Calculated properties

In-on-Hf substitutional defect near the amorphous HfO2/amorphous InGaZn4O7 heterointerface, 2.6 Å into the amorphous HfO2 from interface 1, at a site bonded to 7 O; TASK (remark: one site in one model; shallow levels aren't counted; includes a wider rearrangement of the stack); stable charge state at the VBM of amorphous InGaZn4O7 1 e; stable charge state with the Fermi level at the conduction band minimum of a-InGaZn4O7 -1 e
N-on-O substitutional defect near the amorphous Al2O3/amorphous InGaZn4O7 heterointerface, 0.8 Å into the amorphous Al2O3 from interface 1, at a site bonded to 2 Al + 1 Zn; HISS (remark: one site in one model; shallow levels aren't counted); stable charge state at the VBM of amorphous InGaZn4O7 1 e; stable charge state with the Fermi level at the conduction band minimum of a-InGaZn4O7 -1 e